r2SCAN+rVV10 gives hexagonal C (0001)/cubic GaP (110) a shortest distance across of 3.38 Å and an interface dipole of -0.31 eV.